Computed values

According to r2SCAN shifted to the HSE06 gap, monoclinic KLa2TaO6 (C2/m) has an E_onset (direct absorption, α = 1/μm) of 5.68 eV, a calculated onset energy in excess of the band gap Eg of 0.35 eV, an E_onset (direct absorption, α = 10/μm) of 6.34 eV, a direct contribution to the absorption coefficient at 589 nm of 0.00 per μm and a maximum theoretical PV efficiency for a 0.5-micrometer-thick absorber (direct absorption only) of 0.0 %.
According to r2SCAN shifted to the HSE06 gap, trigonal Tl3As2F9 (P-3m1) has an E_onset (direct absorption, α = 1/μm) of 4.36 eV, a calculated onset energy in excess of the band gap Eg of 0.76 eV, an E_onset (direct absorption, α = 10/μm) of 4.46 eV, a direct contribution to the absorption coefficient at 589 nm of 0.00 per μm and a maximum theoretical PV efficiency for a 0.5-micrometer-thick absorber (direct absorption only) of 0.0 %.
At the r2SCAN+U shifted to the HSE06 gap level, monoclinic RaCo2(PO4)2·H2O (C2) shows an E_onset (direct absorption, α = 1/μm) of 5.00 eV, a calculated onset energy in excess of the band gap Eg of 0.02 eV, an E_onset (direct absorption, α = 10/μm) of 5.78 eV, a direct contribution to the absorption coefficient at 589 nm of 0.00 per μm and a maximum theoretical PV efficiency for a 0.5-micrometer-thick absorber (direct absorption only) of 0.0 %.
At the r2SCAN shifted to the HSE06 gap level, monoclinic Ra2NpO2(PO4)2 (C2/m) shows an E_onset (direct absorption, α = 1/μm) of 4.41 eV, a calculated onset energy in excess of the band gap Eg of 0.72 eV, an E_onset (direct absorption, α = 10/μm) of 4.69 eV, a direct contribution to the absorption coefficient at 589 nm of 0.00 per μm and a maximum theoretical PV efficiency for a 0.5-micrometer-thick absorber (direct absorption only) of 0.0 %.
According to r2SCAN+U shifted to the HSE06 gap, monoclinic RbMn(SO4)2 (C2/m) has an E_onset (direct absorption, α = 1/μm) of 3.09 eV, a calculated onset energy in excess of the band gap Eg of 0.03 eV, an E_onset (direct absorption, α = 10/μm) of 3.75 eV, a direct contribution to the absorption coefficient at 589 nm of 0.00 per μm and a maximum theoretical PV efficiency for a 0.5-micrometer-thick absorber (direct absorption only) of 2.8 %.
At the r2SCAN+rVV10 shifted to the HSE06 gap level, triclinic C17H15BrO4 (P-1) shows an E_onset (direct absorption, α = 1/μm) of 4.62 eV, a calculated onset energy in excess of the band gap Eg of 0.00 eV, an E_onset (direct absorption, α = 10/μm) of 4.62 eV, a direct contribution to the absorption coefficient at 589 nm of 0.00 per μm and a maximum theoretical PV efficiency for a 0.5-micrometer-thick absorber (direct absorption only) of 0.0 %.
At the r2SCAN+U+rVV10 shifted to the HSE06 gap level, orthorhombic Ca3FeCl8 (C222) shows an E_onset (direct absorption, α = 1/μm) of 5.46 eV, a calculated onset energy in excess of the band gap Eg of 1.48 eV, an E_onset (direct absorption, α = 10/μm) of 6.05 eV, a direct contribution to the absorption coefficient at 589 nm of 0.00 per μm and a maximum theoretical PV efficiency for a 0.5-micrometer-thick absorber (direct absorption only) of 0.0 %.
According to r2SCAN shifted to the HSE06 gap, monoclinic Ba2GdBiO6 (C2/m) has an E_onset (direct absorption, α = 1/μm) of 3.83 eV, a calculated onset energy in excess of the band gap Eg of 0.23 eV, an E_onset (direct absorption, α = 10/μm) of 4.23 eV, a direct contribution to the absorption coefficient at 589 nm of 0.00 per μm and a maximum theoretical PV efficiency for a 0.5-micrometer-thick absorber (direct absorption only) of 0.3 %.